When Y2CoSi2 in C2/m is calculated with r2SCAN, the theoretical energy band gap is 0.0 eV.
We ran r²SCAN+rVV10 on B2 YAu in Pm-3m and found that its enthalpy of formation is -0.9 eV per atom.
We ran HSE06 with independent particles on YCu3Se3 in R-3 and found that its ε_∞ (HSE06-IPA) is 8.05 and its HSE06 absorption coefficient at 193 nm is 94.48 per μm.
When MAB phase Mn2AlB2 in Cmmm is calculated with r2SCAN, the total magnetic moment per atom is 0.0 μB/atom.
We ran r²SCAN+rVV10 on monoclinic Cu2SiS3 in Cc and found that its lattice thermal conductivity along the a axis at room temperature from the Boltzmann transport equation with r2SCAN is 5.35 W m-1 K-1, its κ_lat,b (300 K, BTE, r2SCAN) is 4.62 W m-1 K-1, its lattice thermal conductivity along the c axis at room temperature (BTE, r2SCAN) is 5.12 W m-1 K-1, its r2SCAN BTE mean free path Λ_50 at 50% thermal conductivity accumulation at room temperature is 137.1 nm, its Tr(κ_L)/3 of the isotopically pure material at room temperature (BTE, r2SCAN functional) is 4.99 W m-1 K-1 and its four-phonon scattering fraction for heat-carrying modes at room temperature from the Boltzmann transport equation with r2SCAN is 14.1 %. In the lab, it shows a thermal conductivity of 1.2 W/(m K) (low-temperature allotrope, polycrystal, 298 K).
We ran r²SCAN+U on Mg3Ga2Se6 in R3 and found that its K_0 is 36 GPa.
We ran r²SCAN+rVV10 on MoSb2O6 in P-1 and found that its theoretical energy band gap is 1.6 eV.
When Mg2ZnSe2S in Cmc21 is calculated with Boltzmann equation in r²SCAN+rVV10, the relative coherence contribution to the lattice thermal conductivity at room temperature (BTE, r2SCAN) is 1.41 %, the max-to-min anisotropy ratio of the phonon thermal conductivity at room temperature from r²SCAN BTE calculations is 1.13, the κ_lat along the lowest-conductivity axis (T = 300 K, BTE, r²SCAN) is 9.38 W m-1 K-1, the average relative linewidth ⟨Γ/ω⟩ at room temperature from the r2SCAN phonon Boltzmann equation is 1.16 % and the average κ_lat (r2SCAN+vdW, 300 K) is 10.06 W m-1 K-1.
When NaLi3(NH2)4 in I-4 is calculated with HSE06+D3, the V/N is 8 Å^3/atom.
When LaNiCd in Cmcm is calculated with r2SCAN, the V/N is 22 Å^3/atom.
We ran r2SCAN on Ta5Ge3B in P63/mcm and found that its theoretical energy band gap is 0.0 eV.
We ran r2SCAN on Sr3As4 in Fdd2 and found that its lattice thermal conductivity along the a axis at room temperature from the Boltzmann transport equation with r2SCAN is 1.73 W m-1 K-1, its κ_lat,b (300 K, BTE, r2SCAN) is 1.56 W m-1 K-1, its lattice thermal conductivity along the c axis at room temperature (BTE, r2SCAN) is 1.62 W m-1 K-1, its r2SCAN BTE mean free path Λ_50 at 50% thermal conductivity accumulation at room temperature is 28.3 nm, its Tr(κ_L)/3 of the isotopically pure material at room temperature (BTE, r2SCAN functional) is 1.64 W m-1 K-1 and its four-phonon scattering fraction for heat-carrying modes at room temperature from the Boltzmann transport equation with r2SCAN is 5.1 %.
When La3NS3 in Pnma is calculated with Boltzmann equation in r²SCAN, the relative coherence contribution to the lattice thermal conductivity at room temperature (BTE, r2SCAN) is 8.49 %, the max-to-min anisotropy ratio of the phonon thermal conductivity at room temperature from r²SCAN BTE calculations is 2.77, the minimum over directions of the r2SCAN lattice thermal conductivity (LTC) at room temperature is 1.30 W m-1 K-1, the average relative linewidth ⟨Γ/ω⟩ at room temperature from the r2SCAN phonon Boltzmann equation is 1.93 % and the BTE-calculated mean phonon thermal conductivity κ_ph at room temperature using the r²SCAN functional is 2.10 W m-1 K-1.
When HgZnS2 in R3m is calculated with phonons at Γ and the response to a field (r²SCAN), the static dielectric constant used in AMSET is 14.0 and the effective polar phonon energy is 25 meV.
We ran HSE06 on TaNbO4 in P21 and found that its V/N is 12 Å^3/atom.
We ran r2SCAN on TiNb5C5 in Cm (spin-orbit: if heavy) and found that its r2SCAN square-wire resistivity ρ (w = 8 nm, T = 300 K, any SOC correction included) is 48.8 micro-ohm cm.